D0c Pt3Al was studied in HSE, where its calculated band gap equals 0.0 eV.
Within HSE, Cs2Cd2SPo2 (C2/m) is found to have a V/N of 40 Å³ per atom.